Within r²SCAN, BaPb₃Sn₂ (P-3m1) is found to have a solar absorptivity of a planar surface of 30 %, a −Re(ε)/Im(ε) at a wavelength of 800 nm of 0.28, a 800 nm reflectivity of 66 %, a T_vis (daylight, 10 nm thick film) of 17 % and a reflectivity difference ΔR between polarisations at λ = 800 nm of 18 points.
Within HSE, NaPbF₃ (R3c) is found to have a calculated Eg of 5.7 eV.
Within r²SCAN, Zr₂PdN (Cmcm) is found to have a magnetization M of 0.0 μB per atom.
ordered In₀.₅Al₀.₅Te (I4/mcm) was studied in r2SCAN+rVV10, where its calculated density equals 5.44 g/cm^3, its signed distance to the hull of all other phases (positive above) equals -9 meV/atom and its atomization energy per atom equals 3.30 eV/atom.